Simulation summary

ordered W<sub>0.5</sub>Mo<sub>0.5</sub>SeTe (space group Pmm2, no. 25), Sb<sub>Te</sub> (next to 3 W), on 1 of 8 sublattice sites by rVV10 -> substitutional energy 1.2 eV
Nb2AlMo (space group Fm-3m) by MS1 -> DOS within ~0.4 eV of E<sub>F</sub> 0.859 states/eV per atom
VWO<sub>4</sub> (space group I4<sub>1</sub>md, no. 109), (110) slab, 4.7 Å slab by PBEsol -> conduction band minimum below the vacuum level 5.2 eV
GaFe<sub>8</sub> (space group I4/mmm, no. 139) by PBEsol -> formation enthalpy 0.0 eV/atom
Al<sub>3</sub>PtCo<sub>2</sub>, (110)-oriented slab, thickness: approx. 8 Å, indexing: ordered cell, substitution: Ru for outermost Al by r²SCAN (remark: doubtful) -> electron work function 5.0 eV
Ni<sub>2</sub>Co, (001)-oriented slab, ~12 Å thick ({111} of the parent cubic lattice), outermost Ni replaced by Fe by PBEsol -> mean nearest-neighbour distance 2.426 angstrom, thickness d from the bottommost to the topmost atom 10.06 angstrom, distance from a substituted site to the nearest host atom in the film 2.443 angstrom
PtSSe (space group R-3m, no. 166), 2D sheet, number of layers: 4 by r2SCAN+rVV10 -> calculated VBM–CBM gap 0.6 eV
ordered Cs<sub>0.5</sub>Rb<sub>0.5</sub>Na<sub>2</sub>Ag<sub>3</sub>P<sub>2</sub> (space group P2/m, no. 10) by r2SCANh -> calculated VBM–CBM gap 1.2 eV
Ag<sub>5</sub>Au<sub>7</sub> (space group C2/m, no. 12), (010) slab, 8.6 Å slab by EAM (force field) -> γ<sub>surf</sub> 1.2 J/m^2
BiSbAs<sub>2</sub> (space group Pm, no. 6), Si<sub>As</sub> (next to 2 Bi and 4 Sb), on 1 of 16 sublattice sites by PBEsol -> substitutional energy 0.7 eV
SnCuNi<sub>4</sub> (space group C2/m, no. 12), (100) slab, 11.5 Å slab by vdW-DF (remark: doubtful: it includes the strain energy of another functional's geometry) -> γ<sub>surf</sub> 2.2 J/m^2
B19 PtV, (001) slab, 19.0 Å slab by r²SCAN -> γ<sub>surf</sub> 2.1 J/m^2
paratellurite (TeO<sub>2</sub>), Y<sub>Te</sub>, on 1 of 8 sublattice sites by HSE06 (remark: doubtful: it includes the strain energy of another functional's geometry) -> substitutional energy -5.6 eV
HgSn<sub>2</sub>S<sub>3</sub> (space group I4/mmm, no. 139) by HSE06 -> DOS within ~0.2 eV of E<sub>F</sub> 0.231 states/eV per atom
NiWO4 (space group P2/c), Pb substituting for Ni, 1 in 4 by HSE06 (remark: not the ground state) -> unit-cell parameter a 4.786 angstrom, cell parameter along the b axis 5.802 angstrom, lattice constant c 5.033 angstrom, average distance from the dopant site to its 6 nearest neighbors 2.393 angstrom, volume change per atom 8.831 %
AgSeO3 (space group P21/m, no. 11), atomically thin sheet, 2 layers by HSE03 -> electron work function 6.1 eV
B2 PdCu (space group Pm-3m), Mg substituting for Pd, 6.25% Mg by r²SCAN -> unit-cell parameter a 2.983 angstrom, average distance from the dopant site to its 8 nearest neighbors 2.619 angstrom, volume change per atom 0.309 %
Bi<sub>2</sub>Co<sub>2</sub>TaSc (space group Pmn2<sub>1</sub>, no. 31), (100) slab, 4.3 Å slab by LDA (remark: doubtful: the gap is so narrow that the bands may be crossed or inverted) -> calculated VBM–CBM gap 0.1 eV
InCuAuPt (space group I-4m2, no. 119), (100) slab, 9.9 Å slab by PBEsol (remark: doubtful) -> DOS within ~0.2 eV of E<sub>F</sub> 0.429 states/eV per atom
Ru<sub>3</sub>WSi<sub>2</sub> (space group P4/mmm, no. 123), neutral V<sub>Ru</sub> (13-fold site), 24-site supercell by BLYP -> DOS within ~0.4 eV of E<sub>F</sub> 0.465 states/eV per atom
tetragonal antiperovskite Li<sub>2</sub>HOCl, 2D sheet, number of layers: 3 by r2SCAN+D3(BJ) -> cleaving energy 1.8 J/m^2
Au<sub>2</sub>Ca<sub>3</sub>Sr<sub>4</sub> (space group C2/m, no. 12), neutral N<sub>i</sub>, 27-site supercell by r²SCAN -> maximum change in position of a host atom 0.537 angstrom
PdPt<sub>2</sub>Ti<sub>2</sub> (space group P4/mbm, no. 127), neutral V<sub>Pd</sub>, 30-atom supercell, referenced to the pure elements by LDA (remark: doubtful: it includes the strain energy of another functional's geometry) -> E<sub>f</sub> 2.6 eV
Ba4Hf3S10 (space group I4/mmm), Bi substituting for Hf (site 2 of 2), 1 in 6 by PBEsol -> substitutional energy 5.7 eV